Simulation summary

With rev-vdW-DF2, we obtain for the reaction 2 CrO2F2(s) = Cr2F4O4(g) (4-formula-unit primitive cell of the layered P21/c crystal) (remark: this method missed its lab check on differences between like compounds; the volume may be wrong, to judge by measurements; the crystal's bond lengths may be wrong, to judge by measurements; this functional's sublimation energies depend on the pseudopotentials) an electronic energy change on sublimation (no vibrational terms) of 89.0 kJ mol⁻¹ and a Δ_subH at 298 K of 83.1 kJ mol⁻¹.
With rev-vdW-DF2, we obtain for solid Sn(C17H31N2)Cl (C17H31N2 has SMILES CCCCC(=NC1CCCCC1)[N-]C1CCCCC1) (molecular crystal, space group Cmc21, 2 formula units per primitive cell) (remark: this method missed its lab check on differences between like compounds; this functional's sublimation energies depend on the pseudopotentials) an electronic energy change on sublimation (no vibrational terms) of 145.6 kJ mol⁻¹, a sublimation enthalpy at 298 K from the static energy with a −2RT correction of 140.6 kJ mol⁻¹, an E_coh (relative to isolated molecules at the in-crystal geometry) of 159.5 kJ mol⁻¹ and a ΔE_relax (isolated molecule, crystal geometry → optimized geometry) of -13.9 kJ mol⁻¹.
Calculations on solid Zr(C13H15)(C7H7) (C13H15 has SMILES CC(C)(C)[c-]1ccc2ccccc21, C7H7 has SMILES C1=CC=C[CH-]C=C1) (crystal of discrete molecules packed in P21/c, 4 f.u. in the primitive cell) with PBE0-D4//rev-vdW-DF2 (remark: the same calculation in rev-vdW-DF2 missed its lab check on differences between like compounds) yield an electronic energy change on sublimation (no vibrational terms) of 112.8 kJ mol⁻¹, a sublimation enthalpy at 298 K from the static energy with a −2RT correction of 107.9 kJ mol⁻¹ and a D4 dispersion correction to the static sublimation energy of 119.7 kJ mol⁻¹.
With PBE0-D4//rev-vdW-DF2, we obtain for the sublimation 1/2 Hf2(NMe2)8(s) → HfC8H24N4(g) (crystal of discrete molecules packed in C2/c, 2 f.u. in the primitive cell) (remark: the same calculation in rev-vdW-DF2 missed its lab check on differences between like compounds) an electronic energy change on sublimation (no vibrational terms) of 82.8 kJ mol⁻¹ and a Δ_subH at 298 K of 76.0 kJ mol⁻¹.
Calculations on solid Nb(C7H7)(C5H4Me) (C7H7 has SMILES C1=CC=C[CH-]C=C1) (molecular crystal, space group P21/c, 4 formula units per primitive cell, hypothetical packing copied from the Ta analogue) with rev-vdW-DF2 (remark: this method missed its lab check on differences between like compounds; this functional's sublimation energies depend on the pseudopotentials) yield an electronic energy change on sublimation (no vibrational terms) of 104.4 kJ mol⁻¹, a sublimation enthalpy at 298 K from the static energy with a −2RT correction of 99.4 kJ mol⁻¹, an E_coh (relative to isolated molecules at the in-crystal geometry) of 105.6 kJ mol⁻¹ and a ΔE_relax (isolated molecule, crystal geometry → optimized geometry) of -1.2 kJ mol⁻¹.
Calculations on solid Ga(C14H28NSi3)(Et)2 (C14H28NSi3 has SMILES C[Si](C)(C)[C-]([Si](C)(C)C)[Si](C)(C)c1ccccn1) (molecular solid in P-1, primitive cell of 2 formula units, assumed to pack like the corresponding aluminum compound) with rev-vdW-DF2 (remark: this method missed its lab check on differences between like compounds; this functional's sublimation energies depend on the pseudopotentials) yield an electronic energy change on sublimation (no vibrational terms) of 135.8 kJ mol⁻¹, a sublimation enthalpy at 298 K from the static energy with a −2RT correction of 130.8 kJ mol⁻¹, an E_coh (relative to isolated molecules at the in-crystal geometry) of 139.7 kJ mol⁻¹ and a ΔE_relax (isolated molecule, crystal geometry → optimized geometry) of -3.9 kJ mol⁻¹.
Calculations on solid Pd(C8H11O2)2 (C8H11O2 has SMILES CC(=O)C1=C([O-])CCCC1) (Pbca molecular crystal, 4 f.u. per primitive cell) with r2SCAN-D4//rev-vdW-DF2 (remark: the same calculation in rev-vdW-DF2 missed its lab check on differences between like compounds) yield an electronic energy change on sublimation (no vibrational terms) of 156.2 kJ mol⁻¹, a sublimation enthalpy at 298 K from the static energy with a −2RT correction of 151.3 kJ mol⁻¹ and a D4 dispersion correction to the static sublimation energy of 92.0 kJ mol⁻¹.
Calculations on solid Al(C14H22N5)(Me)2 (C14H22N5 has SMILES Cc1cc(C)n(CC[N-]CCn2nc(C)cc2C)n1) (crystal of discrete molecules packed in P21/c, 4 f.u. in the primitive cell) with rev-vdW-DF2 (remark: this method missed its lab check on differences between like compounds; this functional's sublimation energies depend on the pseudopotentials) yield an electronic energy change on sublimation (no vibrational terms) of 145.7 kJ mol⁻¹, a sublimation enthalpy at 298 K from the static energy with a −2RT correction of 140.7 kJ mol⁻¹, an E_coh (relative to isolated molecules at the in-crystal geometry) of 166.5 kJ mol⁻¹ and a ΔE_relax (isolated molecule, crystal geometry → optimized geometry) of -20.8 kJ mol⁻¹.
With r2SCAN+rVV10//rev-vdW-DF2, we obtain for solid Nb(C5H15N2Si)2(NHtBu)(NtBu) (C5H15N2Si has SMILES CN(C)[N-][Si](C)(C)C) (molecular crystal, space group P21/c, 4 formula units per primitive cell, an ordered model of a disordered crystal) (remark: the same calculation in rev-vdW-DF2 missed its lab check on differences between like compounds) an electronic energy change on sublimation (no vibrational terms) of 132.9 kJ mol⁻¹ and a sublimation enthalpy at 298 K from the static energy with a −2RT correction of 128.0 kJ mol⁻¹.
Calculations on solid Ru(C5H4Me)2 (molecular solid in P21/c, primitive cell of 4 formula units, assumed to pack like the corresponding iron compound) with r2SCAN+rVV10//rev-vdW-DF2 (remark: the same calculation in rev-vdW-DF2 missed its lab check on differences between like compounds) yield an electronic energy change on sublimation (no vibrational terms) of 99.0 kJ mol⁻¹ and a Δ_subH at 298 K of 94.0 kJ mol⁻¹.
Calculations on TiCl4(s) (crystal of discrete molecules packed in P21/c, 4 f.u. in the primitive cell) with r2SCAN+rVV10//rev-vdW-DF2 (remark: the same calculation in rev-vdW-DF2 missed its lab check on differences between like compounds) yield an electronic energy change on sublimation (no vibrational terms) of 53.4 kJ mol⁻¹ and a Δ_subH at 298 K of 48.4 kJ mol⁻¹.
With rev-vdW-DF2, we obtain for the sublimation 1/2 Cu2(C11H23N2O)2(s) → CuC11H23N2O(g) (C11H23N2O has SMILES CC(C)N=C([N-]C(C)C)OC(C)(C)C) (Pbca molecular crystal, 4 f.u. per primitive cell) (remark: this method missed its lab check on differences between like compounds; this functional's sublimation energies depend on the pseudopotentials) an electronic energy change on sublimation (no vibrational terms) of 306.6 kJ mol⁻¹ and a Δ_subH at 298 K of 299.6 kJ mol⁻¹.
With rev-vdW-DF2, we obtain for solid Al(C9H15N2)(Me)2 (C9H15N2 has SMILES CC(C)(C)NCc1ccc[n-]1) (molecular crystal, space group P21/c, 4 formula units per primitive cell) (remark: this method missed its lab check on differences between like compounds; this functional's sublimation energies depend on the pseudopotentials) an electronic energy change on sublimation (no vibrational terms) of 118.4 kJ mol⁻¹, a sublimation enthalpy at 298 K from the static energy with a −2RT correction of 113.5 kJ mol⁻¹, an E_coh (relative to isolated molecules at the in-crystal geometry) of 129.3 kJ mol⁻¹ and a ΔE_relax (isolated molecule, crystal geometry → optimized geometry) of -10.9 kJ mol⁻¹.
Calculations on the release of one mole of WCl5 gas from 1/2 mol of crystalline W2Cl10 (1-formula-unit primitive cell of a hypothetical P-1 molecular crystal, packed as in the analogous Mo compound) with rev-vdW-DF2 (remark: this method missed its lab check on differences between like compounds; the crystal's electronic state is unsure; this functional's sublimation energies depend on the pseudopotentials) yield an electronic energy change on sublimation (no vibrational terms) of 107.8 kJ mol⁻¹ and a Δ_subH at 298 K of 102.8 kJ mol⁻¹.
Calculations on solid AsF5 (molecular crystal, space group P63/mmc, 2 formula units per primitive cell) with r2SCAN+rVV10//rev-vdW-DF2 (remark: the same calculation in rev-vdW-DF2 missed its lab check on differences between like compounds) yield an electronic energy change on sublimation (no vibrational terms) of 45.7 kJ mol⁻¹ and a Δ_subH at 298 K of 40.7 kJ mol⁻¹.
With rev-vdW-DF2, we obtain for solid Zn(hmds)2 (crystal of discrete molecules packed in P21/c, 4 f.u. in the primitive cell) (remark: this method missed its lab check on differences between like compounds; this functional's sublimation energies depend on the pseudopotentials) an electronic energy change on sublimation (no vibrational terms) of 116.8 kJ mol⁻¹, a Δ_subH at 298 K of 112.3 kJ mol⁻¹, an E_coh (relative to isolated molecules at the in-crystal geometry) of 121.9 kJ mol⁻¹ and a ΔE_relax (isolated molecule, crystal geometry → optimized geometry) of -5.2 kJ mol⁻¹.
With r2SCAN-D4//rev-vdW-DF2, we obtain for solid Zr(C9H18N2O)2 (C9H18N2O has SMILES CC1(C)C[N-]CCOCC[N-]C1) (crystal of discrete molecules packed in P21/c, 4 f.u. in the primitive cell) (remark: the same calculation in rev-vdW-DF2 missed its lab check on differences between like compounds) an electronic energy change on sublimation (no vibrational terms) of 128.1 kJ mol⁻¹, a sublimation enthalpy at 298 K from the static energy with a −2RT correction of 123.1 kJ mol⁻¹ and a D4 dispersion correction to the static sublimation energy of 86.2 kJ mol⁻¹.
Calculations on the sublimation 1/2 Ti2(C3H9NSi)2(C5H4Me)2Cl2(s) → TiC9ClH16NSi(g) (C3H9NSi has SMILES C[Si](C)(C)[N-2]) (crystal of discrete molecules packed in P-421c, 4 f.u. in the primitive cell) with r2SCAN-D4//rev-vdW-DF2 (remark: the same calculation in rev-vdW-DF2 missed its lab check on differences between like compounds) yield an electronic energy change on sublimation (no vibrational terms) of 267.1 kJ mol⁻¹ and a sublimation enthalpy at 298 K from the static energy with a −2RT correction of 262.1 kJ mol⁻¹.
Calculations on the sublimation 1/2 Ga2(C7H10NO)2(Me)4(s) → GaC9H16NO(g) (C7H10NO has SMILES [O-]N=C1CC2CCC1C2) (molecular crystal, space group C2/c, 2 formula units per primitive cell) with r2SCAN-D4//rev-vdW-DF2 (remark: the same calculation in rev-vdW-DF2 missed its lab check on differences between like compounds) yield an electronic energy change on sublimation (no vibrational terms) of 169.1 kJ mol⁻¹ and a sublimation enthalpy at 298 K from the static energy with a −2RT correction of 164.1 kJ mol⁻¹.
Calculations on solid Zn(C4H11NO)(acac)2 (C4H11NO has SMILES CN(C)CCO) (molecular crystal, space group P-1, 2 formula units per primitive cell) with rev-vdW-DF2 (remark: this method missed its lab check on differences between like compounds; this functional's sublimation energies depend on the pseudopotentials) yield an electronic energy change on sublimation (no vibrational terms) of 148.6 kJ mol⁻¹, a sublimation enthalpy at 298 K from the static energy with a −2RT correction of 143.7 kJ mol⁻¹, an E_coh (relative to isolated molecules at the in-crystal geometry) of 183.4 kJ mol⁻¹ and a ΔE_relax (isolated molecule, crystal geometry → optimized geometry) of -34.8 kJ mol⁻¹.
With r2SCAN+rVV10//rev-vdW-DF2, we obtain for the sublimation Fe2(C4H14NSi2)4(s) → Fe2(C4H14NSi2)4(g) (C4H14NSi2 has SMILES C[SiH](C)[N-][SiH](C)C) (1 formula unit per primitive cell of the P-1 molecular crystal) (remark: the same calculation in rev-vdW-DF2 missed its lab check on differences between like compounds; the crystal's bond lengths may be wrong, to judge by measurements) an electronic energy change on sublimation (no vibrational terms) of 166.6 kJ mol⁻¹ and a sublimation enthalpy at 298 K from the static energy with a −2RT correction of 161.6 kJ mol⁻¹.
With PBE0-D4//rev-vdW-DF2, we obtain for solid Cu(C9H13N2)2 (C9H13N2 has SMILES C(=C1CCC[N-]1)C1=NCCC1) (crystal of discrete molecules packed in C2/c, 4 f.u. in the primitive cell) (remark: the same calculation in rev-vdW-DF2 missed its lab check on differences between like compounds) an electronic energy change on sublimation (no vibrational terms) of 131.0 kJ mol⁻¹, a sublimation enthalpy at 298 K from the static energy with a −2RT correction of 126.1 kJ mol⁻¹ and a D4 dispersion correction to the static sublimation energy of 145.9 kJ mol⁻¹.
Calculations on bulk solid Ga(C4H10O)Cl3 (C4H10O structure in SMILES: CCOCC) (molecular solid in P21/c, primitive cell of 4 formula units, assumed to pack like the corresponding aluminum compound) with r2SCAN+rVV10//rev-vdW-DF2 (remark: the same calculation in rev-vdW-DF2 missed its lab check on differences between like compounds) yield an electronic energy change on sublimation (no vibrational terms) of 94.2 kJ mol⁻¹ and a Δ_subH at 298 K of 90.0 kJ mol⁻¹.
Calculations on the sublimation Al2(C12H27O4Si)2(Me)4(s) → Al2(C12H27O4Si)2(Me)4(g) (C12H27O4Si has SMILES CC(C)(C)O[Si]([O-])(OC(C)(C)C)OC(C)(C)C) (molecular crystal, space group Pnn2, 2 formula units per primitive cell) with r2SCAN+rVV10//rev-vdW-DF2 (remark: the same calculation in rev-vdW-DF2 missed its lab check on differences between like compounds) yield an electronic energy change on sublimation (no vibrational terms) of 161.0 kJ mol⁻¹ and a sublimation enthalpy at 298 K from the static energy with a −2RT correction of 156.0 kJ mol⁻¹.